ωB97M-V//r²SCAN+rVV10 predicts that the etch step (*Cl)2(*O)3AlCl → the surface without it + AlCl3(g) (AlCl3 leaving; once the site has reacted with 3 HCl) on clean (0001) facet of α-Al2O3 (surface area of 1.37 nm² per cell) (remark: not checked against measurements; the products lie above the transition state; the saddle covers only part of the step) has an activation barrier of 2.44 eV and an Ea,overall (largest rise from any state to a later one, incl. desorption) of 5.97 eV.
optB88-vdW//rev-vdW-DF2 predicts that dissociation of adsorbed SiBr2I2 into SiBrI2* and Br* on Si-terminated t-MoSi2(112) (tetragonal) (remark: the same calculation in rev-vdW-DF2 missed its lab check; the barrier may be far too high, as the path may not begin at the reactant's lowest pose; the saddle is mainly another motion than the bond's breaking) has an apparent activation barrier, referenced to the gas-phase reactant of -0.60 eV.
DFT-PBEsol predicts that wurtzite GaN with Mg on 25% of the cation sites and Si on 25% of the cation sites (stress-free, one quasi-random Ga24Mg12Si12N48 cell, uniform polarization reversal through the layered hexagonal structure) (remark: not checked against measurements) has a polarization switching barrier of 370.9 meV per formula unit, a ΔE(reversed − initial), same dopant site occupancy of 17.5 meV per formula unit and a spontaneous polarization Ps (half the switched charge along c) of 133.1 μC/cm2.
r²SCAN+rVV10//rev-vdW-DF2 gives the reaction CoCp(CO)2* → Co(cyclo[CCHCHCHCH])(CO)2* + H* on Si-terminated CoSi2(111) precovered with 16.1 Si per nm² (in-plane cell area 1.49 nm²) (remark: the same calculation in rev-vdW-DF2 missed its lab check on clean surfaces' barriers; the barrier may be too high, as the path starts above the reactants' lowest state; the barrier may be too low, as DFT didn't follow the whole path) an intrinsic activation energy of the surface step, from the adsorbed reactant of 1.03 eV and an apparent activation barrier, referenced to the gas-phase reactant of -0.08 eV.
r²SCAN+rVV10 predicts that a C atom (in CH3S; bonded to 3 H and S) of reacted MeSH (split into CH3S (on Ru) and H (on Ru)) on bare (0001)-oriented ruthenium surface (adsorption density 0.99 nm⁻²) (remark: other products may be lower) has a r(C-H) of 1.09 Å, a r(C-S) of 1.82 Å and a vertical distance above the highest heavy atom of the adsorbate-free surface of 3.5 Å.
optB88-vdW//r²SCAN+rVV10 gives bis(cyclopentadienyl)ruthenium adsorbed on a full inhibitor layer of butanal (bound by butanal → C4H8O*; 0.9 per nm²) on amorphous Si3N4 with 4.3 NH2 and 4.3 NH per nm² (1.16 nm² cell) (remark: not checked against measurements; one patch of a glass that a learned potential made; the slab has a lower form) a molecular ΔE_ads (negative for binding) of -1.06 eV.
DFT-r2SCAN gives N at an interstitial site in Hf (P6_3/mmc) (most stable position, N coordination: 6 Hf) (remark: rough, from a coarse k-mesh) a V_rel of 4.0 Å³.
rev-vdW-DF2 gives the reaction CH2C(O)CHC(CH)O* → CH2C(O)CHC(C)O* + H* on Co(0001) (remark: this method missed its lab check) an intrinsic activation energy of the surface step, from the adsorbed reactant of 0.61 eV.